Computed values

Si2ON2 in Cmc21, Bi on Si's site by hybrid DFT (HSE06) → closest bismuth–nitrogen distance, charge state -3 2.19 Å, magnitude of the Bi displacement from its lattice site for defect charge -3 1.50 Å, closest bismuth–oxygen distance, charge state -4 2.48 Å, magnitude of the Bi displacement from its lattice site for defect charge -4 1.49 Å